| Crystal | Symmetry | System | Functional | Remark | Result |
|---|---|---|---|---|---|
| α-quartz SiO<sub>2</sub> | P3<sub>2</sub>21 | Pt<sub>i</sub>, charge -1, spin 1/2, about C1 symmetry, nucleus: Si with 4 O at 1.66 to 1.86 Å and 1 Pt at 2.20 Å, 2.2 Å from the atom with the most spin | r2SCAN on HSE06 geometries | this charge is never the stable one | spin density integrated over the atom's Voronoi cell 0.049 electrons |
| 4H-SiC | P6<sub>3</sub>mc | (F<sub>i</sub> + V<sub>Si</sub>) complex, 4H polytype, charge -1, spin 1, on the hexagonal site of Si, about Cs symmetry, nucleus: Si with 4 C at 1.81 to 1.91 Å, 1.81 Å from the atom with the most spin, mean of 2 alike | r2SCAN on HSE06 geometries | - | spin density integrated over the atom's Voronoi cell 0.003 electrons |
| Si | - | (Cu<sub>i</sub> + Zn<sub>Si</sub>) complex, charge 0, spin 1/2, about Cs symmetry, nucleus: Si with 4 Si at 2.36 to 2.37 Å, 2.36 Å from the atom with the most spin, mean of 2 alike | DD-PBE0 on HSE06 geometries | - | spin density integrated over the atom's Voronoi cell 0.031 electrons |
| monoclinic HfO2 | P21/c | As on O's site, charge +2, spin 1/2, on the O site with 3 Hf at a mean 2.08 Å, about C1 symmetry, nucleus: Hf with 6 O at 2.04 to 2.19 Å and 1 As at 2.56 Å, 2.56 Å from the atom with the most spin | DD-PBE0 on HSE06 geometries | this charge is never the stable one | spin density integrated over the atom's Voronoi cell 0.052 electrons |
| beta-Si<sub>3</sub>N<sub>4</sub> | - | As<sub>N</sub>, charge -1, spin 1/2, on the N site with 3 Si at a mean 1.74 Å, about C1 symmetry, nucleus: Si with 4 N at 1.70 to 1.73 Å, 4.75 Å from the atom with the most spin | HSE | this charge is never the stable one | spin density integrated over the atom's Voronoi cell 0.018 electrons; integrated s spin density inside the atomic PAW sphere 0.007 electrons; p contribution to the site's PAW-sphere spin magnetisation 0.009 electrons; d contribution to the site's PAW-sphere spin magnetisation 0.001 electrons |